{"compound": "Y2NiIn8", "space_group": "P4/mmm", "method": "r²SCAN", "root mean square Fermi speed [×10⁶ m/s]": 0.73, "coupling weighted logarithmic mean phonon energy [meV]": 11, "coupling weighted root mean square phonon energy [meV]": 14, "lambda times mean square phonon energy [meV²]": 68, "phonon energy below which half of lambda lies [meV]": 12, "highest phonon energy [meV]": 23}
{"compound": "YRh2Ge2", "space_group": "I4/mmm", "method": "r²SCAN", "root mean square Fermi speed [×10⁶ m/s]": 0.45, "coupling weighted logarithmic mean phonon energy [meV]": 17, "coupling weighted root mean square phonon energy [meV]": 20, "lambda times mean square phonon energy [meV²]": 170, "phonon energy below which half of lambda lies [meV]": 16, "highest phonon energy [meV]": 35}